Computed values

gas-phase reaction TaMeF4 → TaF4 + Me / a collision-limit estimate on ωB97M(2)//PBE0-D3(BJ) (remark: not checked against measurements) / upper bound on log10(k∞/s⁻¹) at 200 °C: -14.4 / upper bound on log10(k∞/s⁻¹) at 300 °C: -8.8 / upper bound on log10(k∞/s⁻¹) at 400 °C: -4.8
amorphous multicomponent oxide with In, Ga and Zn cations in a mole ratio of 2:1:2, H atom (of a hydroxyl; nearest O at 0.973 and 2.07 Å; its O has Zn at 1.94 Å (which has 4 O), Zn at 2.03 Å (4 O), In at 2.43 Å (6 O)) at interstitial H (charge -1; as a hydroxyl; nearest metals Zn at 2.3 Å, In at 2.5 Å, Zn at 2.5 Å, In at 2.6 Å and Ga at 2.7 Å) / r2SCAN meta-GGA (remark: such values missed their lab check, which had only other elements; a learned potential made the glass; it may ionize in a larger cell; metals trap two of the electrons, and in HSE06 such forms are almost never as stable as charge +1; includes a lasting rearrangement of the glass) / ²H C_Q: 0.267 MHz / EFG asymmetry parameter η: 0.01